First-principles data

[r²SCAN] Sc2S3 in C2/m: K0 = 61 GPa